Calculated properties

Q: What does r²SCAN+rVV10 give for anatase-phase TiO2 in which 2 Ga and 1 W replace Ti atoms in a cell of 16 formula units (lowest arrangement found, stress-free, space group P-4m2) (remark: not checked against measurements)?
A: The min(a, b, c) is 3.773 Å, the intermediate unit-cell length is 3.773 Å, the maximum lattice parameter is 9.594 Å, the cell volume per formula unit is 34.14 Å³ and the maximum deviation of the atoms from their ideal crystallographic positions is 0.09 Å.

Task: estimate the r²SCAN+rVV10 result for (Lu, H) co-doped anatase TiO2 (1 Lu_Ti + 1 H_i in 16 f.u.) (lowest arrangement found, stress-free, space group Pm) (remark: not checked against measurements).
Answer: min(a, b, c) 3.793 Å, intermediate unit-cell length 3.796 Å, maximum lattice parameter 9.661 Å, cell volume per formula unit 34.77 Å³ and maximum deviation of the atoms from their ideal crystallographic positions 0.51 Å